Within PET-OMAD-S (machine-learned potential), a (11-20)-oriented surface of ordered In0.5Ga0.5P0.25Sb0.75 (space group R-3m) (4.0 Å thick) is found to have a surface energy γ of 0.34 J m-2. Within PBEsol, the (100) surface of IrGe (space group Pnma) (5.6 Å film) is found to have a surface energy γ of 2.37 J m-2.